First-principles data

bilayer of GaSe-type GaInS2 (S-In-Ga-S from the bottom) on HfSe2 in AbC AccA stacking, bottom-up stacking notation, uppercase anions, strained into a commensurate 1×1 cell
functional: rev-vdW-DF2 with spin-orbit coupling
remark: not checked against measurements
VBM at Γ relative to the vacuum level above: -5.175 eV
layer-resolved VBM weight (layer 1, numbered bottom to top): 100 %
layer-resolved VBM weight (layer 2, numbered bottom to top): 0.00 %
CB edge position (M point) vs. top vacuum level: -4.876 eV
layer 1 contribution to the CBM (layers counted from the bottom): 99 %
layer 2 contribution to the CBM (layers counted from the bottom): 1 %